When a neutral Ga vacancy in a sheet of GaSe (under +2% of biaxial strain in its plane, 36-atom cell) is calculated with GGA-PBEsol, the calculated widest gap in the density of states around EF is 0.787 eV and the calculated HOMO-LUMO energy gap ΔEHL is 0.000 eV.

When Si-site Ga (GaSi) in ZrSiO4 (zirconium silicate) (space group C2, #5) (25% Ga substitution) is calculated with HSE, the calculated widest gap in the density of states around EF is 3.099 eV, the calculated HOMO-LUMO energy gap ΔEHL is 2.606 eV, the M_tot per cell is 1 μ_B and the highest spin moment of any atom is 0.444 μ_B. Experimentally, undoped ZrSiO4 (body-centred tetragonal, I41/amd) has a band gap of 6.5 eV (approximate experimental value).